First-principles data

## a-InGaZnO₄ (cooling rate 3 K/ps), Zn atom (bonded to 4 O; 3.36 Å from the defect) at an O vacancy holding two H (charge +2; as one H on metal and a hydroxyl; the missing O was bonded to 2 In and 1 Zn; nearest metals In at 2.1 Å, Zn at 2.1 Å, In at 2.2 Å, Ga at 2.9 Å and Zn at 3.4 Å)
LAK on r2SCAN geometries results
remark: such values missed their lab check; a learned potential made the glass
quadrupole coupling C_Q of ⁶⁷Zn: -27.5 MHz